IrPd2NiGe2 in P-4m2, #115, -1.2% uniaxial strain along [100]
functional: DFT-PBE
average volume per atom: 15 A^3/atom

TiPtS2Se2 in P3m1, #156
functional: PBE+D3(BJ)
N(E) within ~0.2 eV of EF: 0.350 states/eV per atom